formula & space group & system & functional & remark & E$_f$ [eV] \\
\hline
cubic perovskite RbMgCl$_3$ & - & neutral vacancy on the Cl sublattice (VCl), 40-atom supercell, elemental reference states & r2SCAN+rVV10 & - & 4.96 \\
BaMg$_2$MnSe$_4$ & No. 63 & neutral vacancy on the Mg sublattice (VMg), 32-atom supercell, elemental reference states & DFT-PBEsol & doubtful: it relaxed to a cell whose proportions differ from the given one's by over 8% & 3.26 \\
La$_3$CoGa$_3$Ge$_2$ & No. 157 & neutral Ga-on-La antisite defect (GaLa), 27-atom supercell, elemental reference states & DFT-r2SCAN & - & 2.68 \\
BaBi4O6Cl2 & I4/mmm & neutral Bi vacancy (site 1 of 2), 26-atom cell, from the pure elements & vdW-DF2 & doubtful: it includes the strain energy of another functional's geometry & 3.42 \\
Zn$_2$CdTe$_3$ & No. 36 & neutral Cd-on-Zn antisite defect (CdZn), 36-atom supercell, elemental reference states & PET-OMat-S (machine-learned potential) & - & 0.11 \\
Y$_2$TiPt$_3$Al$_4$ & No. 115 & neutral Ti-on-Al antisite defect (TiAl) (site 1 of 3), 30-atom supercell, elemental reference states & DFT-HSE06 & doubtful: it includes the strain energy of another functional's geometry & 0.75 \\
NbVAl2 & P4/mmm & neutral V vacancy, 32-atom cell, from the pure elements & SevenNet-0 (machine-learned potential) & - & 0.71 \\
Ti$_6$Ga$_2$O & No. 225 & neutral native O interstitial (O$_\text{i}$), 36-atom supercell, elemental reference states & DFT-PBEsol & - & -3.12 \\
Sr2TaO4 & I4/mmm & neutral O vacancy (next to 1 Ta), 35-atom cell, from the pure elements & DFT-r2SCAN & doubtful: it includes the strain energy of another functional's geometry & 6.05 \\
Sn$_2$WMoS$_8$ & No. 156 & neutral vacancy on the Sn sublattice (VSn) (site 1 of 2), 36-atom supercell, elemental reference states & HSE06+D3(BJ) & doubtful: it includes the strain energy of another functional's geometry & 5.13 \\
YNiCuSi$_2$ & No. 119 & neutral Cu-on-Ni antisite defect (CuNi), 25-atom supercell, elemental reference states & PET-OMat-S (machine-learned potential) & - & 0.57 \\
PdCu$_4$Sb & No. 216 & neutral N interstitial (N$_\text{i}$), 24-atom supercell, elemental reference states & DFT-HSE06 & doubtful: it includes the strain energy of another functional's geometry & 2.39 \\
Mn$_2$Cr$_3$GaS$_8$ & No. 166 & neutral Cr-on-Mn antisite defect (CrMn), 28-atom supercell, elemental reference states & MACE-MPA-0 (machine-learned potential) & - & 0.44 \\
RhPt2 & I4/mmm & neutral H interstitial, 27-atom cell, Pt-rich & DFT-HSE06 & doubtful: it includes the strain energy of another functional's geometry & 0.55 \\
SrCuGe & No. 129 & neutral vacancy on the Cu sublattice (VCu), 24-atom supercell, elemental reference states & DFT-r2SCAN & - & 0.82 \\
InGa$_7$P$_5$As$_3$ & No. 8 & neutral vacancy on the P sublattice (VP) (site 5 of 5), 32-atom supercell, elemental reference states & PET-OMAD-S (machine-learned potential) & - & 2.92 \\